## Sc4RhGa3, (110) film, about 9 Å thick, with In for the outermost Ga
GGA-PBEsol results
E_vac − E_F: 4.23 eV